DFT results

1. pristine monoclinic HfO₂(1̄11), reaction Hf* + 2 B(CH3)3(g) → [2 B in Hf's place, with 2 CH3 adsorbed]* + Hf(CH3)4(g) at a top Hf atom (originally bonded to 6 O), 1.31 nm² cell: r2SCAN+rVV10 (remark: not checked against measurements) conversion energy ΔE_conv 3.52 eV